{"compound": "diamond cubic Si", "space_group": "Fd-3m", "system": "Al on Si's site next to Au on Si's site, charge +1, spin 1/2, about Cs symmetry, nucleus: Si with 3 Si at 2.34 to 2.36 Å and 1 Au at 2.42 Å, with the most spin", "method": "PBEsol on HSE06 geometries", "atomic spin population (Voronoi partitioning) [electrons]": 0.149}
{"compound": "baddeleyite-type HfO2", "system": "point defect Cu_i, charge 0, spin 1/2, about C1 symmetry, nucleus: Hf with 7 O at 2.05 to 2.24 Å, 4.83 Å from the atom with the most spin", "method": "PBEsol on HSE06 geometries", "remark": "this charge is never the stable one", "atomic spin population (Voronoi partitioning) [electrons]": 0.014}
{"compound": "4H-SiC", "system": "point defect Mn_Si, 4H polytype, charge -2, spin 5/2, on the hexagonal site of Si, about C3v symmetry, nucleus: C with 4 Si at 1.87 to 1.91 Å, 4.79 Å from the atom with the most spin, mean of 3 alike", "method": "r²SCAN on HSE06 geometries", "atomic spin population (Voronoi partitioning) [electrons]": 0.006}
{"compound": "α-quartz SiO2", "space_group": "P3221", "system": "Ga on Si's site next to interstitial H, charge +1, spin 1/2, about C1 symmetry, nucleus: Si with 4 O at 1.60 to 1.64 Å, 3.86 Å from the atom with the most spin", "method": "r²SCAN on HSE06 geometries", "remark": "HSE06, which gave the structure, may spread the hole too far", "atomic spin population (Voronoi partitioning) [electrons]": -0.002}